We ran vdW-DF3-opt1 on Pb₃Mg₃Se₅Te in No. 156 and found that its CBM effective mass is 0.59 m_e.

We ran DFT-LDA on CdZnMgSeTe₂ in No. 5 and found that its CBM effective mass is 0.09 m_e.